First-principles data

Task: estimate the HSE06 on r²SCAN geometries result for an In atom (neighbours O at 2.06, 2.06, 2.11, 2.13 and 2.23 Å; H at 2.11 Å; nearest metal Zn at 3.11 Å; 2.11 Å from the defect) at interstitial H (charge 0; as H on metal; nearest metals In at 2.1 Å, In at 2.7 Å, In at 2.8 Å, Zn at 3.0 Å and In at 3.4 Å) in amorphous InGaZnO4 with a low mass density of 5.53 g cm⁻³ (remark: a learned potential made the glass; this method's Ga and In couplings were 30 to 70% too small in two measured radicals; the isotropic part lacks core polarization; this form is never the stable one in HSE06).
Answer: Fermi contact term for ¹¹⁵In -247 MHz, principal hyperfine parameter Aii of ¹¹⁵In (smallest in magnitude) -223 MHz, ¹¹⁵In A-tensor principal value (middle by absolute value) -257 MHz and ¹¹⁵In A-tensor principal value (largest by absolute value) -262 MHz